DFT results

| Formula | Symmetry | Theory | R at λ = 450 nm [%] | R at λ = 550 nm [%] | R at λ = 633 nm [%] | R at λ = 650 nm [%] |
|---|---|---|---|---|---|---|
| CoIrSi2Y | I-4m2 | r2SCAN | 45 | 41 | 54 | 55 |
| ordered Ta1.5Nb0.5Co | Fmm2 | r2SCAN | 56 | 59 | 61 | 61 |
| IrMoTi2 | Fm-3m | r2SCAN | 57 | 59 | 62 | 60 |
| Ni3GaB | P63/mmc | r2SCAN | 39 | 43 | 47 | 49 |
| NSr4Tl2 | I4_1/amd | r2SCAN | 45 | 48 | 52 | 52 |
| Ba3Pt3Zn | Cmcm | r2SCAN | 40 | 43 | 41 | 42 |
| HfMgPdPt | F-43m | r2SCAN | 33 | 40 | 63 | 65 |
| Al16Pd7Ti6 | Fm-3m | r2SCAN | 50 | 56 | 56 | 56 |
| BeSb2Ti6 | P-62m | r2SCAN | 50 | 48 | 52 | 52 |
| CaAlB14 | Imma | r2SCAN | 26 | 22 | 20 | 20 |
| C3ScW2Y | Cm | r2SCAN | 36 | 44 | 48 | 49 |
| NbRh6V | P4/mmm | r2SCAN | 69 | 72 | 69 | 69 |
| Sr2AuIn3 | Fmmm | r2SCAN | 40 | 56 | 66 | 67 |
| Co2P2Y | P-3m1 | r2SCAN | 41 | 52 | 54 | 55 |
| GaNV2 | R-3m | r2SCAN | 50 | 50 | 57 | 57 |
| Mn2TiSi | Fm-3m | r2SCAN | 54 | 54 | 54 | 53 |